At the r²SCAN level, Ba2CuZnO2Se2 in P3m1 shows a mean Ba on-site force constant of 101 N/m, a mean Cu on-site force constant of 84 N/m, a mean Zn on-site force constant of 114 N/m, a mean O on-site force constant of 123 N/m and a mean Se on-site force constant of 79 N/m.